* Ta3Te4S2, sheet: r2SCAN meta-GGA (remark: doubtful: the cell and its end members may not have kept one structure) energy of mixing from TaS2 and TaTe2 as such sheets 13.94 meV/atom